Simulation summary

unimolecular rate theory on ωB97M(2)//PBE0-D3(BJ) gives gaseous Al(CH3CH(CH2)CH3)F2 (partial pressure 10 Pa in 100 Pa of N2) (remark: the same calculation in ωB97M-V missed its lab check on main-group rates; faster routes may be missing) a base-10 logarithm of the total one-step unimolecular dissociation rate in s⁻¹ at 100 °C of -10.0, a base-10 logarithm of the total one-step unimolecular dissociation rate in s⁻¹ at 200 °C of -5.1, a base-10 logarithm of the total one-step unimolecular dissociation rate in s⁻¹ at 300 °C of -1.8, a base-10 logarithm of the total one-step unimolecular dissociation rate in s⁻¹ at 400 °C of 0.5 and a temperature needed for one-step unimolecular decomposition at a total rate of 0.01 s⁻¹ of 295 °C.
unimolecular rate theory on ωB97M(2)//PBE0-D3(BJ) predicts that gaseous CH3F (partial pressure 10 Pa in 100 Pa of N2) (remark: the same calculation in ωB97M-V missed its lab check on main-group rates) has a base-10 logarithm of the total one-step unimolecular dissociation rate in s⁻¹ at 100 °C of -44.2, a base-10 logarithm of the total one-step unimolecular dissociation rate in s⁻¹ at 200 °C of -32.1, a base-10 logarithm of the total one-step unimolecular dissociation rate in s⁻¹ at 300 °C of -24.3 and a base-10 logarithm of the total one-step unimolecular dissociation rate in s⁻¹ at 400 °C of -18.8.
unimolecular rate theory on ωB97M-V//PBE0-D3(BJ) gives gaseous Al(N(CH3)2)2(iPr-amd) (10 Pa in 100 Pa of N2, iPr-amd: N,N'-diisopropylacetamidinate) (remark: this method missed its lab check on main-group rates) a base-10 logarithm of the total one-step unimolecular dissociation rate in s⁻¹ at 100 °C of -13.8, a base-10 logarithm of the total one-step unimolecular dissociation rate in s⁻¹ at 200 °C of -7.8, a base-10 logarithm of the total one-step unimolecular dissociation rate in s⁻¹ at 300 °C of -4.3, a base-10 logarithm of the total one-step unimolecular dissociation rate in s⁻¹ at 400 °C of -1.9 and a temperature needed for one-step unimolecular decomposition at a total rate of 0.01 s⁻¹ of 395 °C.
unimolecular rate theory on PBE0-D3(BJ) gives gaseous Al(N(CH3)2)F2 (partial pressure 10 Pa in 100 Pa of N2) (remark: the same calculation in ωB97M-V missed its lab check on main-group rates) a base-10 logarithm of the total one-step unimolecular dissociation rate in s⁻¹ at 100 °C of -9.0, a base-10 logarithm of the total one-step unimolecular dissociation rate in s⁻¹ at 200 °C of -4.3, a base-10 logarithm of the total one-step unimolecular dissociation rate in s⁻¹ at 300 °C of -1.2, a base-10 logarithm of the total one-step unimolecular dissociation rate in s⁻¹ at 400 °C of 1.0 and a temperature needed for one-step unimolecular decomposition at a total rate of 0.01 s⁻¹ of 270 °C.
unimolecular rate theory on PBE0-D3(BJ) gives gaseous Zn(N(CH3)2)(C2H5) (partial pressure 10 Pa in 100 Pa of N2) (remark: the same calculation in ωB97M-V missed its lab check on main-group rates) a base-10 logarithm of the total one-step unimolecular dissociation rate in s⁻¹ at 100 °C of -11.4, a base-10 logarithm of the total one-step unimolecular dissociation rate in s⁻¹ at 200 °C of -6.3, a base-10 logarithm of the total one-step unimolecular dissociation rate in s⁻¹ at 300 °C of -3.0, a base-10 logarithm of the total one-step unimolecular dissociation rate in s⁻¹ at 400 °C of -0.6 and a temperature needed for one-step unimolecular decomposition at a total rate of 0.01 s⁻¹ of 335 °C.
unimolecular rate theory on PBE0-D3(BJ) gives gaseous MoO2(acac)2 (10 Pa in 100 Pa of N2, acac: acetylacetonate) (remark: the same calculation in ωB97M-V missed its lab check on main-group rates) a base-10 logarithm of the total one-step unimolecular dissociation rate in s⁻¹ at 100 °C of -11.1, a base-10 logarithm of the total one-step unimolecular dissociation rate in s⁻¹ at 200 °C of -6.2, a base-10 logarithm of the total one-step unimolecular dissociation rate in s⁻¹ at 300 °C of -2.9, a base-10 logarithm of the total one-step unimolecular dissociation rate in s⁻¹ at 400 °C of -0.6 and a temperature needed for one-step unimolecular decomposition at a total rate of 0.01 s⁻¹ of 335 °C.
unimolecular rate theory on r2SCAN-D4//PBE0-D3(BJ) gives gaseous BHI2 (10 Pa in 100 Pa of N2) (remark: the same calculation in ωB97M-V missed its lab check on main-group rates) a base-10 logarithm of the total one-step unimolecular dissociation rate in s⁻¹ at 100 °C of -33.3, a base-10 logarithm of the total one-step unimolecular dissociation rate in s⁻¹ at 200 °C of -23.8, a base-10 logarithm of the total one-step unimolecular dissociation rate in s⁻¹ at 300 °C of -17.7 and a base-10 logarithm of the total one-step unimolecular dissociation rate in s⁻¹ at 400 °C of -13.4.
unimolecular rate theory on PBE0-D3(BJ) predicts that gaseous SiI3OH (partial pressure 10 Pa in 100 Pa of N2) (remark: the same calculation in ωB97M-V missed its lab check on main-group rates) has a base-10 logarithm of the total one-step unimolecular dissociation rate in s⁻¹ at 100 °C of -18.8, a base-10 logarithm of the total one-step unimolecular dissociation rate in s⁻¹ at 200 °C of -12.1, a base-10 logarithm of the total one-step unimolecular dissociation rate in s⁻¹ at 300 °C of -7.7, a base-10 logarithm of the total one-step unimolecular dissociation rate in s⁻¹ at 400 °C of -4.6 and a temperature needed for one-step unimolecular decomposition at a total rate of 0.01 s⁻¹ of 515 °C.
unimolecular rate theory on ωB97M(2)//PBE0-D3(BJ) predicts that gaseous SiCl3CH3 (10 Pa in 100 Pa of N2) (remark: the same calculation in ωB97M-V missed its lab check on main-group rates) has a base-10 logarithm of the total one-step unimolecular dissociation rate in s⁻¹ at 100 °C of -35.2, a base-10 logarithm of the total one-step unimolecular dissociation rate in s⁻¹ at 200 °C of -24.8, a base-10 logarithm of the total one-step unimolecular dissociation rate in s⁻¹ at 300 °C of -17.7, a base-10 logarithm of the total one-step unimolecular dissociation rate in s⁻¹ at 400 °C of -12.5 and a temperature needed for one-step unimolecular decomposition at a total rate of 0.01 s⁻¹ of 780 °C.
unimolecular rate theory on ωB97M(2)//PBE0-D3(BJ) predicts that gaseous Zn(C2H5)F (partial pressure 10 Pa in 100 Pa of N2) (remark: the same calculation in ωB97M-V missed its lab check on main-group rates) has a base-10 logarithm of the total one-step unimolecular dissociation rate in s⁻¹ at 100 °C of -20.1, a base-10 logarithm of the total one-step unimolecular dissociation rate in s⁻¹ at 200 °C of -13.1, a base-10 logarithm of the total one-step unimolecular dissociation rate in s⁻¹ at 300 °C of -8.4, a base-10 logarithm of the total one-step unimolecular dissociation rate in s⁻¹ at 400 °C of -5.1 and a temperature needed for one-step unimolecular decomposition at a total rate of 0.01 s⁻¹ of 530 °C.
unimolecular rate theory on ωB97M(2)//PBE0-D3(BJ) predicts that gaseous AlH(CH3)I (partial pressure 10 Pa in 100 Pa of N2) (remark: the same calculation in ωB97M-V missed its lab check on main-group rates; faster routes may be missing) has a base-10 logarithm of the total one-step unimolecular dissociation rate in s⁻¹ at 100 °C of -24.4, a base-10 logarithm of the total one-step unimolecular dissociation rate in s⁻¹ at 200 °C of -16.6, a base-10 logarithm of the total one-step unimolecular dissociation rate in s⁻¹ at 300 °C of -11.4, a base-10 logarithm of the total one-step unimolecular dissociation rate in s⁻¹ at 400 °C of -7.8 and a temperature needed for one-step unimolecular decomposition at a total rate of 0.01 s⁻¹ of 660 °C.
unimolecular rate theory on r2SCAN-D4//PBE0-D3(BJ) gives gaseous Ti(N(CH3)2)3Cp (partial pressure 10 Pa in 100 Pa of N2) (remark: the same calculation in ωB97M-V missed its lab check on main-group rates) a base-10 logarithm of the total one-step unimolecular dissociation rate in s⁻¹ at 100 °C of -3.8, a base-10 logarithm of the total one-step unimolecular dissociation rate in s⁻¹ at 200 °C of -0.2, a base-10 logarithm of the total one-step unimolecular dissociation rate in s⁻¹ at 300 °C of 2.0, a base-10 logarithm of the total one-step unimolecular dissociation rate in s⁻¹ at 400 °C of 3.6 and a temperature needed for one-step unimolecular decomposition at a total rate of 0.01 s⁻¹ of 140 °C.
unimolecular rate theory on ωB97M-V//PBE0-D3(BJ) predicts that gaseous SiCl3OC(CH3)(CHC(CH3)(O)) (partial pressure 10 Pa in 100 Pa of N2) (remark: this method missed its lab check on main-group rates; faster routes may be missing) has a base-10 logarithm of the total one-step unimolecular dissociation rate in s⁻¹ at 100 °C of -28.4, a base-10 logarithm of the total one-step unimolecular dissociation rate in s⁻¹ at 200 °C of -19.1, a base-10 logarithm of the total one-step unimolecular dissociation rate in s⁻¹ at 300 °C of -13.1, a base-10 logarithm of the total one-step unimolecular dissociation rate in s⁻¹ at 400 °C of -8.7 and a temperature needed for one-step unimolecular decomposition at a total rate of 0.01 s⁻¹ of 620 °C.
unimolecular rate theory on PBE0-D3(BJ) gives gaseous Zn(C2H5)Br (partial pressure 10 Pa in 100 Pa of N2) (remark: the same calculation in ωB97M-V missed its lab check on main-group rates) a base-10 logarithm of the total one-step unimolecular dissociation rate in s⁻¹ at 100 °C of -17.1, a base-10 logarithm of the total one-step unimolecular dissociation rate in s⁻¹ at 200 °C of -10.7, a base-10 logarithm of the total one-step unimolecular dissociation rate in s⁻¹ at 300 °C of -6.4, a base-10 logarithm of the total one-step unimolecular dissociation rate in s⁻¹ at 400 °C of -3.3 and a temperature needed for one-step unimolecular decomposition at a total rate of 0.01 s⁻¹ of 455 °C.
unimolecular rate theory on PBE0-D3(BJ) predicts that gaseous Al(CH3CH(CH2)CH3)2(dmap) (10 Pa in 100 Pa of N2, dmap: 1-dimethylamino-2-propoxide) (remark: the same calculation in ωB97M-V missed its lab check on main-group rates) has a base-10 logarithm of the total one-step unimolecular dissociation rate in s⁻¹ at 100 °C of -10.8, a base-10 logarithm of the total one-step unimolecular dissociation rate in s⁻¹ at 200 °C of -5.7, a base-10 logarithm of the total one-step unimolecular dissociation rate in s⁻¹ at 300 °C of -2.4, a base-10 logarithm of the total one-step unimolecular dissociation rate in s⁻¹ at 400 °C of -0.1 and a temperature needed for one-step unimolecular decomposition at a total rate of 0.01 s⁻¹ of 315 °C.
unimolecular rate theory on PBE0-D3(BJ) predicts that gaseous Al(CH3CH(CH3)O)(CH3)2 (partial pressure 10 Pa in 100 Pa of N2) (remark: the same calculation in ωB97M-V missed its lab check on main-group rates) has a base-10 logarithm of the total one-step unimolecular dissociation rate in s⁻¹ at 100 °C of -7.6, a base-10 logarithm of the total one-step unimolecular dissociation rate in s⁻¹ at 200 °C of -2.0, a base-10 logarithm of the total one-step unimolecular dissociation rate in s⁻¹ at 300 °C of 0.8, a base-10 logarithm of the total one-step unimolecular dissociation rate in s⁻¹ at 400 °C of 2.7 and a temperature needed for one-step unimolecular decomposition at a total rate of 0.01 s⁻¹ of 200 °C.
unimolecular rate theory on ωB97M-V//PBE0-D3(BJ) gives gaseous AlH2(Me-amd) (10 Pa in 100 Pa of N2, Me-amd: N,N'-dimethylacetamidinate) (remark: this method missed its lab check on main-group rates) a base-10 logarithm of the total one-step unimolecular dissociation rate in s⁻¹ at 100 °C of -19.0, a base-10 logarithm of the total one-step unimolecular dissociation rate in s⁻¹ at 200 °C of -12.5, a base-10 logarithm of the total one-step unimolecular dissociation rate in s⁻¹ at 300 °C of -8.2, a base-10 logarithm of the total one-step unimolecular dissociation rate in s⁻¹ at 400 °C of -5.2 and a temperature needed for one-step unimolecular decomposition at a total rate of 0.01 s⁻¹ of 545 °C.
unimolecular rate theory on PBE0-D3(BJ) predicts that gaseous Al(C2H5)2(EtCp) (partial pressure 10 Pa in 100 Pa of N2) (remark: the same calculation in ωB97M-V missed its lab check on main-group rates) has a base-10 logarithm of the total one-step unimolecular dissociation rate in s⁻¹ at 100 °C of -9.2, a base-10 logarithm of the total one-step unimolecular dissociation rate in s⁻¹ at 200 °C of -4.5, a base-10 logarithm of the total one-step unimolecular dissociation rate in s⁻¹ at 300 °C of -1.4, a base-10 logarithm of the total one-step unimolecular dissociation rate in s⁻¹ at 400 °C of 0.8 and a temperature needed for one-step unimolecular decomposition at a total rate of 0.01 s⁻¹ of 275 °C.
unimolecular rate theory on r2SCAN-D4//PBE0-D3(BJ) gives gaseous Al(CH3CH2CH2CH2)(CH3)2 (partial pressure 10 Pa in 100 Pa of N2) (remark: the same calculation in ωB97M-V missed its lab check on main-group rates) a base-10 logarithm of the total one-step unimolecular dissociation rate in s⁻¹ at 100 °C of -1.6, a base-10 logarithm of the total one-step unimolecular dissociation rate in s⁻¹ at 200 °C of 1.5, a base-10 logarithm of the total one-step unimolecular dissociation rate in s⁻¹ at 300 °C of 3.6, a base-10 logarithm of the total one-step unimolecular dissociation rate in s⁻¹ at 400 °C of 5.0 and a temperature needed for one-step unimolecular decomposition at a total rate of 0.01 s⁻¹ of 90 °C.
unimolecular rate theory on ωB97M(2)//PBE0-D3(BJ) predicts that gaseous Al(CH3CH(CH2)CH3)2F (partial pressure 10 Pa in 100 Pa of N2) (remark: the same calculation in ωB97M-V missed its lab check on main-group rates) has a base-10 logarithm of the total one-step unimolecular dissociation rate in s⁻¹ at 100 °C of -4.8, a base-10 logarithm of the total one-step unimolecular dissociation rate in s⁻¹ at 200 °C of -1.0, a base-10 logarithm of the total one-step unimolecular dissociation rate in s⁻¹ at 300 °C of 1.5, a base-10 logarithm of the total one-step unimolecular dissociation rate in s⁻¹ at 400 °C of 3.2 and a temperature needed for one-step unimolecular decomposition at a total rate of 0.01 s⁻¹ of 170 °C.
unimolecular rate theory on PBE0-D3(BJ) predicts that gaseous SiBr3CH3 (partial pressure 10 Pa in 100 Pa of N2) (remark: the same calculation in ωB97M-V missed its lab check on main-group rates) has a base-10 logarithm of the total one-step unimolecular dissociation rate in s⁻¹ at 100 °C of -29.9, a base-10 logarithm of the total one-step unimolecular dissociation rate in s⁻¹ at 200 °C of -20.5, a base-10 logarithm of the total one-step unimolecular dissociation rate in s⁻¹ at 300 °C of -14.1, a base-10 logarithm of the total one-step unimolecular dissociation rate in s⁻¹ at 400 °C of -9.5 and a temperature needed for one-step unimolecular decomposition at a total rate of 0.01 s⁻¹ of 675 °C.
unimolecular rate theory on r2SCAN-D4//PBE0-D3(BJ) gives gaseous SiCl3OCH(CH3)2 (partial pressure 10 Pa in 100 Pa of N2) (remark: the same calculation in ωB97M-V missed its lab check on main-group rates) a base-10 logarithm of the total one-step unimolecular dissociation rate in s⁻¹ at 100 °C of -14.7, a base-10 logarithm of the total one-step unimolecular dissociation rate in s⁻¹ at 200 °C of -8.7, a base-10 logarithm of the total one-step unimolecular dissociation rate in s⁻¹ at 300 °C of -4.7, a base-10 logarithm of the total one-step unimolecular dissociation rate in s⁻¹ at 400 °C of -1.9 and a temperature needed for one-step unimolecular decomposition at a total rate of 0.01 s⁻¹ of 395 °C.
unimolecular rate theory on ωB97M-V//PBE0-D3(BJ) predicts that gaseous AlHBr2 (partial pressure 10 Pa in 100 Pa of N2) (remark: this method missed its lab check on main-group rates) has a base-10 logarithm of the total one-step unimolecular dissociation rate in s⁻¹ at 100 °C of -25.5, a base-10 logarithm of the total one-step unimolecular dissociation rate in s⁻¹ at 200 °C of -17.7, a base-10 logarithm of the total one-step unimolecular dissociation rate in s⁻¹ at 300 °C of -12.6, a base-10 logarithm of the total one-step unimolecular dissociation rate in s⁻¹ at 400 °C of -9.1 and a temperature needed for one-step unimolecular decomposition at a total rate of 0.01 s⁻¹ of 790 °C.
unimolecular rate theory on ωB97M-V//PBE0-D3(BJ) gives gaseous SiH3I (10 Pa in 100 Pa of N2) (remark: this method missed its lab check on main-group rates) a base-10 logarithm of the total one-step unimolecular dissociation rate in s⁻¹ at 100 °C of -21.6, a base-10 logarithm of the total one-step unimolecular dissociation rate in s⁻¹ at 200 °C of -14.5, a base-10 logarithm of the total one-step unimolecular dissociation rate in s⁻¹ at 300 °C of -9.8, a base-10 logarithm of the total one-step unimolecular dissociation rate in s⁻¹ at 400 °C of -6.6 and a temperature needed for one-step unimolecular decomposition at a total rate of 0.01 s⁻¹ of 635 °C.